{"formula": "LiNbO3-type ZnPbO3", "xc": "r2SCAN meta-GGA", "volume [Å³/atom]": 12}
{"formula": "YZrB4", "sg": "P6/mmm", "xc": "DFT (PBEsol)", "volume [Å³/atom]": 11}
{"formula": "Cs2SnBrCl3I2", "sg": "Fmm2", "case": "+3% biaxial strain in the (100) plane", "xc": "r2SCAN meta-GGA", "volume [Å³/atom]": 38}
{"formula": "W2Ti4C5Si", "sg": "P3m1", "xc": "r2SCAN+SOC", "volume [Å³/atom]": 11}